DFT results

With r2SCAN, we obtain for Sc2Ga2Al (Fdd2) an aluminum 3p occupation number per atom of 2.3 and an occupied Al 3p band center relative to the Fermi level of -3.28 eV.
With r²SCAN shifted to the HSE06 gap + SOC, we obtain for BiMgInCl6 (P-31c) a refractive index in the long-wavelength limit of 2.00, an ε_inf of 4.01, an index of refraction n for 589 nm light of 2.13, an optical birefringence (λ → ∞) of 0.026, a refractive-index anisotropy at 589 nm of 0.019 and a direct absorption onset at α = 1 μm⁻¹ of 2.64 eV.
Calculations on Nb5Ge (Cmmm) with r2SCAN yield a real permittivity ε′ at 633 nm of -6.1 and an imaginary part of the dielectric function at 633 nm of 27.
Calculations on CaFe3O5 (Cmcm) with r²SCAN+U yield a mean Bader atomic volume of calcium of 10.9 Å³, a mean Bader atomic volume of iron of 8.2 Å³ and a mean Bader atomic volume of oxygen of 12.2 Å³.